According to optB88-vdW//rev-vdW-DF2, the reaction step from MoF5* and Si(CH3)3* to MoF4* and SiF(CH3)3* on the Mo(110) facet (remark: this method puts whole depositions too far uphill) has a reaction energy E_rxn, non-interacting separate adsorbates of -0.24 eV.
According to r2SCAN+rVV10//rev-vdW-DF2, CH3CH(CH3)CHC(CH3)CH3* → CH3C(CH3)CHC(CH3)CH3* + H* on Ru(10-15) (remark: not checked against measurements) has a reaction energy E_rxn, non-interacting separate adsorbates of -0.57 eV.